Calculations on an O atom (bonded to 4 Ga at 1.87 to 2.22 Å) in amorphous Ga2O3 (defect-free, quenched sample 8) with r²SCAN with semicore states (remark: such values missed their lab check; a learned potential made the glass) yield a ¹⁷O QCC (C_Q) of 4.16 MHz. With HSE06, we obtain for Al on Ga's site next to Ca on Ga's site in wurtzite GaN (space group P63mc) (charge +1, spin 1, about C1 symmetry, nucleus: Al with 4 N at 1.85 to 1.91 Å, part of the defect, 4.0 Å from the atom with the most spin) a ²⁷Al quadrupolar coupling constant of 3.27 MHz, an electric field gradient asymmetry parameter of 0.79 and a spin-up minus spin-down electron count in the atom's Voronoi cell of -0.001 electrons. Calculations on CHOH adsorbed on the Mo(321) surface precovered with 10.8 × 10^14 F atoms/cm² (slab area 1.11 × 10⁻¹⁴ cm² per cell) with rev-vdW-DF2 yield a Bader charge on the adsorbate (net) of -0.53 e, an adsorbate-induced work function change of -0.10 eV and an ω_max of the adsorbate (harmonic) of 3591 cm-1. Calculations on iridium diffusion by exchange with a vacancy in tetragonal Ru2Al3 (space group I4/mmm) (substituting for Al, as a complex with a vacant Al site) with r2SCAN (remark: not checked against measurements; the host rearranges differently round the pair and the lone vacancy; in the lowest pair an atom of Ru has filled the Al vacancy and left its own site empty) yield an E_b(solute–vacancy), with E_b > 0 for attraction of 0.80 eV. Calculations on an O atom (bonded to 1 In and 3 Zn at 1.93 to 2.29 Å) (the higher in coupling of 2 such) in a-InZnO (In:Zn = 1:5) (quenched structure 3, no defects) with r²SCAN with semicore states (remark: such values missed their lab check; a learned potential made the glass) yield a ¹⁷O QCC (C_Q) of 2.10 MHz. With LAK on r²SCAN geometries, we obtain for an In atom (bonded to 5 O; 2.45 Å from the defect) at an O vacancy (charge +2; the missing O was bonded to 2 In and 1 Zn; nearest metals In at 2.4 Å, In at 2.4 Å, Zn at 2.7 Å, Zn at 3.0 Å and Zn at 3.4 Å) in amorphous In-Zn oxide (In:Zn = 1:3) (remark: such values missed their lab check, which had only other elements; a learned potential made the glass; the sign means little, as η is near 1) a ¹¹⁵In C_Q of 218 MHz. With DD-RSH-CAM, we obtain for Ca on Te's site in α-TeO2 (space group P41212) (remark: the host's gap may be too wide) a charge-state transition level (0/2-) referenced to the VBM of 1.65 eV and a charge-state transition level (0/2-) under the CBM of 3.32 eV. With optB88-vdW//rev-vdW-DF2, we obtain for Ru(Me-amd)2(CO)2 adsorbed on Ru(10-15) precovered with 5.9 Al per nm² (1.69 nm² cell, Me-amd: N,N'-dimethylacetamidinate) (remark: the same calculation in rev-vdW-DF2 missed its lab check on clean surfaces) a ΔE_ads (negative for stable adsorption) of -4.25 eV. With LAK on r²SCAN geometries, we obtain for an In atom (bonded to 5 O; 2.88 Å from the defect) at interstitial H (charge -1; as a hydroxyl; nearest metals Zn at 2.3 Å, Zn at 2.6 Å, In at 2.7 Å, In at 2.9 Å and In at 2.9 Å) in amorphous In-Ga-Zn-O (In:Ga:Zn = 5:1:6) (remark: such values missed their lab check, which had only other elements; a learned potential made the glass; it may ionize in a larger cell; metals trap two of the electrons, and in HSE06 such forms are almost never as stable as charge +1; includes a lasting rearrangement of the glass) a ¹¹⁵In C_Q of -120 MHz. With r²SCAN+rVV10, we obtain for a wurtzite Al0.67Sc0.33N(0001) thin-film capacitor with its top and bottom Pt(111) electrodes shorted together (8 cation planes thick, ordered alloy with zigzag chains of the rarer cation, fcc Pt strained to fit the film, abrupt single-domain model, with Nb in place of the metal of the electrode's first plane at its top interface, polarized toward the top interface, planes counted from the interface that the polarization points away from) (remark: not checked against measurements; an electrode reconstructed) an average cation charge from Bader analysis in cation layer 7 of 2.23 e and an average cation charge from Bader analysis in cation layer 8 of 1.97 e. Calculations on the reaction Rh(C2H4)2(acac)* → Rh(C2H4)(acac)* + C2H4* on Rh(111) precovered with 10.2 O per nm² (1.57 nm² cell, acac: acetylacetonate) with optB88-vdW//rev-vdW-DF2 (remark: the same calculation in rev-vdW-DF2 missed its lab check on clean surfaces' barriers; it binds differently on the clean surface; the clean surface's value is doubtful) yield a transition-state destabilisation relative to the clean surface, both energies referenced to the gas (positive = less stable) of 1.26 eV. With optB86b-vdW on r²SCAN geometries, we obtain for gallium diffusion by exchange with a vacancy in cubic Mo3Al (space group Pm-3n) (from substitutional Ga on the Mo sublattice plus an Mo vacancy, the most stable pair having Ga on an Al site) (remark: not checked against measurements; the host rearranges differently round the pair and the lone vacancy) an E_b(solute–vacancy), with E_b > 0 for attraction of 1.10 eV. With rev-vdW-DF2, we obtain for Al(CH3)3 on the Al/Ir-terminated (110) surface of IrAl at an initial F coverage of 9.8 atoms nm⁻² (slab area 1.02 × 10⁻¹⁴ cm² per cell) (remark: the surface itself rearranges; the layer rearranges into a higher form than its reference, and a lower one may exist; an adsorbed state may be short-lived; it may split as it lands; the layer has a lower arrangement that the search missed; the search may have missed a lower arrangement of the layer; may include a further rebuilding of the surface) a shortest bond between an Al atom of the adsorbate and an Al atom of the surface of 2.88 angstrom, a minimum adsorbate–surface Al–Ir distance of 2.89 angstrom, a minimum adsorbate–surface C–Ir distance of 2.22 angstrom and a largest Al-C bond length inside the adsorbate of 2.38 angstrom. With r²SCAN with half a core hole, we obtain for an O atom (neighbours Ga at 1.84 Å (which has 4 O), Ga at 1.96 Å (5 O), Zn at 2.02 Å (4 O); 1.92 Å from the defect) at an O vacancy (charge +2; the missing O was bonded to 2 Ga and 1 Zn; nearest metals Ga at 1.9 Å, Ga at 2.0 Å, Zn at 2.2 Å, Zn at 3.1 Å and Ga at 3.2 Å) in amorphous Ga-Zn oxide (Ga:Zn = 1:1) (remark: such values missed their lab check; a learned potential made the glass) a chemical shift of the O K absorption edge onset vs. the same atom with the defect absent of 0.31 eV and an O K-edge absorption centroid shift relative to the same atom without the defect of -0.24 eV. With r2SCAN, we obtain for the (101) surface of NbAl3 (space group I4/mmm) (D022 structure, 17.5 Å slab, with a stepped cut in a cell of 5.07 × 7.42 Å at 73°) (remark: r2SCAN probably overstates the clean faces' magnetism) an electron work function of 4.4 eV. With PBEsol on rescaled r²SCAN geometries, we obtain for an unsupported nanowire of diameter 1.35 nm with its axis along [110], made of cubic CoSi (space group P213) (longitudinal transport at 300 K, one 84-atom Co42Si42 unit per period) (remark: not checked against measurements) a ballistic conductance G_b of 1.84 G₀, a G_ballistic/A of 0.100 ×10¹⁵ S/m², a per-area ballistic conductance ratio (G/A)/(G/A)_bulk of 1.31, a fraction of bulk conductivity at the same constant scattering time of 0.435 and a relative contribution of the majority spin channel to the total ballistic conductance of 47 %. With detailed balance with unit sticking on rev-vdW-DF2, we obtain for CH2CHCCH/Ti5Si3(0001) with mixed Si/Ti termination (remark: this method missed its lab check on binding energies; the program warned about an electronic state) a log10 of the desorption rate constant in s⁻¹ at 200 °C of -30.3, a log10 of the desorption rate constant in s⁻¹ at 300 °C of -21.7 and a log10 of the desorption rate constant in s⁻¹ at 400 °C of -15.7. With LAK on r²SCAN geometries, we obtain for a Zn atom (bonded to 4 O at 1.93 to 2.07 Å) in a-InZnO (In:Zn = 1:2) (quenched structure 5, no defects) (remark: such values missed their lab check; a learned potential made the glass) a C_Q(⁶⁷Zn) of -16.5 MHz. With HSE06-D3(BJ)//r²SCAN+rVV10, we obtain for the ligand transfer F* + SiCl(CH3)3 → Cl* + SiF(CH3)3, which hands Cl to a top Hf atom (originally bonded to 5 F and 3 O) on fluorinated m-HfO2(-111) with 18.3 F/nm² (periodic surface cell, 1.31 nm² in area) (remark: r2SCAN+rVV10 missed its lab check on barriers; a lower path may exist; a surface atom is also pulled from its site; the starting site has a lower form; the surface is metastable, as it has a lower form) an activation energy E_a, referenced to the adsorbed state of 1.58 eV, a TS energy relative to separated reactants of 0.84 eV, a reverse barrier from the adsorbed products of 0.88 eV and an effective activation energy E_a,eff (largest uphill climb from any state to a later one, desorption included) of 1.58 eV. Calculations on an O atom (bonded to 1 In and 2 Ga; 2.92 Å from the defect) at interstitial H (charge -1; as H on metal; nearest metals In at 1.8 Å, Ga at 2.5 Å, Ga at 2.8 Å, Ga at 2.9 Å and Ga at 3.0 Å) in a-InGaO (In:Ga = 2:1) with r2SCAN (remark: such values missed their lab check; a learned potential made the glass; usually not the lowest form at this charge; includes a lasting rearrangement of the glass) yield a ¹⁷O QCC (C_Q) of 4.60 MHz and a quadrupolar asymmetry parameter η_Q of 0.75. Calculations on P42/nmc tetragonal Hf0.5Zr0.5O2:C (1.56% of anion sites) with charge-compensating V_O (1.56% of O sites) (zero external stress, random alloy modelled by one Hf16Zr16CO62 SQS) with r²SCAN+rVV10 (remark: the cell is held, and may deform if free) yield an ω_eff of the polar phonons of 191 cm-1. Calculations on the reaction SiH2Br2(g) → SiH2Br* + Br* (dissociative adsorption) at the two atoms of one dimer (bare Ge and bare Ge) on otherwise hydrogen-terminated Ge(001) 2x1 surface (slab model with a 2.56 nm² lateral cell) with r²SCAN+rVV10 (remark: not checked against measurements) yield a pre-reaction adsorption energy, negative when bound of -0.47 eV and an energy of the product relative to the separated reactants of -1.77 eV. Calculations on an O atom (neighbours In at 2.15 Å (which has 5 O), In at 2.15 Å (5 O), In at 2.16 Å (5 O), In at 2.26 Å (6 O)) in amorphous In-Ga-Zn oxide (In:Ga:Zn = 10:1:1) (defect-free, quenched sample 5, 1 eV broadening, energy scale calibrated to ZnO's measured peak) with r²SCAN with half a core hole (remark: not checked against measurements; a learned potential made the glass) yield an O K-edge σ_abs at peak 1 of 3 of 1.18 Mb, an O K-edge XAS intensity at the top of peak 2 of 3 (as a cross section) of 0.80 Mb and an O K-edge absorption cross section at the 3rd of 3 peaks of 0.86 Mb. With ωB97M-V//ωB97X-D3(BJ), we obtain for the gas-phase abstraction Ti(N(CH3)2)2Cl2 + Cl → Ti(CH3NCH2)(N(CH3)2)Cl2 + HCl (remark: this method missed its lab check on transition metals' reaction enthalpies) a molar reaction enthalpy Δ_rH at T = 298 K of -125.2 kJ mol⁻¹, a molar Gibbs energy change on reaction at 100 °C and a pressure of 1 bar of -136.2 kJ mol⁻¹, a molar Gibbs energy change on reaction at 200 °C and a pressure of 1 bar of -138.7 kJ mol⁻¹, a molar Gibbs energy change on reaction at 300 °C and a pressure of 1 bar of -141.0 kJ mol⁻¹ and a molar Gibbs energy change on reaction at 400 °C and a pressure of 1 bar of -143.3 kJ mol⁻¹. With a mean-field microkinetic model on rev-vdW-DF2 (worse than guessing on published processes), we obtain for thermal ALD of Mo2N on Mo/N-terminated β-Mo2N(001) from MoO2Br2, then (CH3)2NNH2 (doses: 10 Pa for 2 s then 100 Pa for 10 s, with 5 s purges) (remark: this model missed its lab check; the model lacks some of a nitride's states, so a lack of growth may be false; saturation is unsure, as dense layers rebuild the surface; no growth of Mo2N, with solid MoO2 favoured; that may be false, as this functional puts deposition too far uphill) a net Mo GPC at 100 °C of 0.00 atoms/nm², a net N GPC at 100 °C of 0.00 atoms/nm², a net Mo GPC at 200 °C of 0.00 atoms/nm², a net N GPC at 200 °C of 0.011 atoms/nm², a net Mo GPC at 400 °C of 0.12 atoms/nm² and a net N GPC at 400 °C of 0.12 atoms/nm². Calculations on interstitial O near the interface of amorphous Hf0.5Zr0.5O2 on amorphous SiO2 (5.8 Å into the amorphous Hf0.5Zr0.5O2 from interface 2, bonded to 2 O at charge +2, bonded to 1 Hf + 2 Zr at charge -2) with HSE06 (remark: one site in one model; a metastable level; its depth differs with its charge; this method missed its lab check; includes rebonding) yield a ΔQ (0/-1) of 21.8 amu^½ Å. Calculations on the initially clean α-MoO3(010) surface after adsorption of 10.8 HF molecules per nm² (periodic surface cell, 1.29 nm² in area) with r²SCAN+rVV10 (remark: a rebuilt layer, which a real surface needn't reach; from a provisional projection; the slab may be too thin) yield a bond-averaged H-O ICOHP for added H atoms with O coordination number 1 of -8.78 eV and a mean hydrogen–oxygen bond order (ICOBI) for added hydrogen bound to 1 O of 0.68. Calculations on an extra F atom in amorphous Ta4N (in one cell, at the most stable site, with nearby atoms Ta 2.06, Ta 2.16, Ta 2.19 Å away, without zero-point energy) with PBEsol on rescaled r²SCAN geometries (remark: not checked against measurements; a most stable site has a host atom moved to another place, and a lower one may have been missed; a learned potential made the glass) yield a solution energy E_sol at the lowest-energy site (per atom, referenced to F2 gas) of -2.66 eV. Calculations on decohesion at a (100) layer of iron atoms substituting for titanium in cubic TiN (space group Fm-3m) (Fe coverage 2.79 nm⁻², i.e. 1 per 4 surface primitive cells, neutral supercell, 2.12 Å interplanar spacing at the cut, both fracture faces terminated by Ti and N) with r2SCAN yield a decohesion energy without relaxation at a separation of 0.25 Å beyond the equilibrium interplanar spacing of 0.459 J m⁻², a decohesion energy without relaxation at a separation of 0.38 Å beyond the equilibrium interplanar spacing of 0.853 J m⁻², a decohesion energy without relaxation at a separation of 0.45 Å beyond the equilibrium interplanar spacing of 1.071 J m⁻², a decohesion energy without relaxation at a separation of 0.65 Å beyond the equilibrium interplanar spacing of 1.649 J m⁻², a decohesion energy without relaxation at a separation of 0.9 Å beyond the equilibrium interplanar spacing of 2.227 J m⁻² and a decohesion energy without relaxation at a separation of 1.4 Å beyond the equilibrium interplanar spacing of 2.893 J m⁻². Calculations on a single Ga adatom on monolayer 1T-PtS2 with PBEsol (remark: the same calculation in r2SCAN+rVV10 missed its lab check on barriers) yield an adatom migration barrier for hopping in the most favorable direction of 0.184 eV. Calculations on the gas-phase oxidative addition CuI + CH3CH2I → Cu(C2H5)I2 with transition-state theory with Eckart tunneling on PW6B95-D3(BJ)//ωB97X-D3(BJ) (remark: the same calculation in ωB97M-V missed its lab check on rates; needs a change of spin, so may be far slower; may be far slower at low pressure; a path in another spin may be far faster; backside and radical paths weren't searched) yield a log₁₀ k_∞ at 100 °C (triplet PES, k_∞ in cm³ molec⁻¹ s⁻¹) of -36.9, a log₁₀ k_∞ at 200 °C (triplet PES, k_∞ in cm³ molec⁻¹ s⁻¹) of -31.8, a log₁₀ k_∞ at 300 °C (triplet PES, k_∞ in cm³ molec⁻¹ s⁻¹) of -28.5 and a log₁₀ k_∞ at 400 °C (triplet PES, k_∞ in cm³ molec⁻¹ s⁻¹) of -26.2. Calculations on an O atom (bonded to 1 In, 1 Ga and 2 Zn at 1.90 to 2.25 Å) in amorphous In-Ga-Zn-O (In:Ga:Zn = 1:1:4) (quenched structure 6, no defects) with r²SCAN with semicore states (remark: such values missed their lab check; a learned potential made the glass) yield a ¹⁷O QCC (C_Q) of 3.01 MHz.